crystal, space group, system, theory, remark, result, experimental value
K2HfTaO6, "Fm-3m, #225", "neutral missing K atom, 40-site supercell, all Δμ = 0 relative to the elemental phases", PET-MAD-S 1.6 (machine-learned potential), -, E_form 5.2 eV, -
2H-ScCuO2, P63/mmc, "Nb substituting for Sc, 1 in 8", r²SCAN+rVV10, -, theoretical maximum bandgap in the neighbourhood of the Fermi energy 1.518 eV; theoretical energy gap between occupied and unoccupied states 0.000 eV, undoped ScCuO2 (phase not stated): optical gap = 3.3 eV
SnZnSeTe, -, "neutral missing Zn atom in a sheet, simulation box of 36 atoms", DFT-r2SCAN, -, vertical distance between the top and bottom atoms 5.171 angstrom; average displacement of first-nearest-neighbor atoms away from the defect site -0.151 angstrom; maximum host-atom displacement 1.593 angstrom, -
Ti4Ta2C5(110) surface, "C2/m, #12", d_slab = 13.3 Å, PET-OMAD-S (machine-learned potential), -, surface energy γ 3.0 J/m², -
Hf3Zr2N4, "C2/m, #12", "C substitutional on N (next to 5 Hf and 1 Zr), with 8.33% carbon", DFT-HSE06, -, DOS near EF (about ±0.4 eV) 0.320 states/eV per atom, -
V2W2CN3, Fmm2, "O substituting for N (next to 4 V and 2 W), 1 in 9", DFT-HSE06, -, DOS near EF (about ±0.4 eV) 0.293 states/eV per atom, -
RbO8, P4/mmm, "neutral H interstitial, 36-atom cell", r²SCAN+D3(BJ), "doubtful: the cell, or its vacuum, may be too small for this result", maximum host-atom displacement 0.560 angstrom, -
MoAlN2(11-20) surface, "P3m1, #156", d_slab = 4.5 Å, SevenNet-l3i5 (machine-learned potential), -, surface energy γ 1.2 J/m², -
ZrWO4, "I41/amd, #141", -, MS0, -, DOS near EF (about ±0.4 eV) 0.662 states/eV per atom, -
Zr4NS, -, "(110)-cut slab, t_film ≈ 8 Å, surface ∥ parent {100}_tet", HISS+SOC, -, DOS near EF (about ±0.2 eV) 0.679 states/eV per atom, -
Ti2Mo2Rh(110) surface, "I4/mmm, #139", d_slab = 4.4 Å, BEEF-vdW, -, work function 4.4 eV, -
MgPb7Se8, C2/m, -, PET-OMAD-S (machine-learned potential), -, bulk elastic modulus 48 GPa, -
Ag2CuInS4, "I-4, #82", "neutral missing Ag atom (site 2 of 2), simulation box of 32 atoms", DFT-r2SCAN, -, DOS near EF (about ±0.4 eV) 0.692 states/eV per atom, -
CaAg11Zn, "P-1, #2", "neutral missing Ag atom (next to 9 Ag, 2 Ca and 1 Zn), 26-site supercell, all Δμ = 0 relative to the elemental phases", DFT-PBEsol, -, E_form 0.9 eV, -
TiPd4, I4/m, "neutral Ti-on-Pd antisite, 30-atom cell", DFT-PBEsol, -, DOS near EF (about ±0.4 eV) 0.830 states/eV per atom, -
TiCu2Ge, P4/mmm, -, DFT-HSE06, -, E_form -0.3 eV atom⁻¹, -
MgAu2Sn, "P4/mmm, #123", "In substitutional on Au, 1 out of 16", SCAN, -, DOS near EF (about ±0.4 eV) 0.306 states/eV per atom, -
IrPtSi, "F-43m, #216", -, DFT-PBEsol, -, bulk elastic modulus 259 GPa, -
CuSi2P3, "Cm, #8", -, SOGGA, -, theoretical band gap 0.0 eV, -
NbW, Cmmm, "(010) surface, 11.3 Å film", LDA+SOC, -, DOS near EF (about ±0.2 eV) 0.813 states/eV per atom, -
Cs4Fe4TeI15, "P1, #1", -, r²SCANh, not the ground state, theoretical maximum bandgap in the neighbourhood of the Fermi energy 1.066 eV; theoretical energy gap between occupied and unoccupied states 1.066 eV; maximum local spin moment 3.785 μ_B, -
Pb4SSeTe2, "R-3m, #166", "neutral Te-on-Pb antisite defect (next to 3 Se and 3 Te), simulation box of 32 atoms", GW (G₀W₀@r²SCAN), -, theoretical maximum bandgap in the neighbourhood of the Fermi energy 0.464 eV; theoretical energy gap between occupied and unoccupied states 0.464 eV, -
Mg2SeS, Fmm2, -, HSEsol, -, ΔH_mix relative to MgSe (I-43m) and MgS (I-43m) 2.223 meV/atom, -
Nb5Si3, "P63/mcm, #193", "Re substitutional on Si, 1 out of 12", N12, -, DOS near EF (about ±0.4 eV) 0.737 states/eV per atom, -